[DFT-PBEsol] Nb4GeC2Sb (space group P-6m2, hexagonal) (remark: without LO-TO splitting): highest zone-center phonon frequency = 628 cm-1